r2SCAN, from the optical spectrum predicts that rhombohedral W$_3$Mn$_{20}$C$_6$ (#166) has a free-carrier plasma frequency ω$_p$ of 1.31 eV. AMSET (on r2SCAN's bands) predicts that triclinic BiZrO$_4$ (#2) has a photodiode electron mobility μ$_n$ of 21.7 cm² V⁻¹ s⁻¹ and a hole mobility in the photodiode of 2.7 cm² V⁻¹ s⁻¹. Boltzmann equation in r2SCAN predicts that Hf3TiO8 (P-1) has a relative coherence contribution to the lattice thermal conductivity at room temperature (BTE, r2SCAN) of 14.00 %, a ratio of largest to smallest principal lattice thermal conductivity at room temperature from the phonon Boltzmann equation at the r²SCAN level of 1.23, a lowest directional κ$_L$ at room temperature (r2SCAN, phonon BTE) of 4.13 W m⁻¹ K⁻¹, a r2SCAN BTE mode-averaged phonon linewidth normalized by frequency at room temperature of 2.30 % and an orientationally averaged κ$_{lat}$ at room temperature from r2SCAN of 4.54 W m⁻¹ K⁻¹. r2SCAN+rVV10, with independent particles gives TaIr5 (Cmmm) an extinction coefficient κ of the film at a wavelength of 193 nm of 2.44, a real part of the film's complex refractive index at 193 nm of 1.17 and a film thickness required to reach an optical density of 3 at 193 nm of 45 nm.